Calculated properties

## WMoSe3Te (P-3m1), Sb substituting for Te, 1 in 8
r2SCAN+D3(BJ) results
energy of substitution: 1.19 eV

## BaPt2P (I41/amd), C substituting for P, 1 in 8
PBEsol results
energy of substitution: 2.64 eV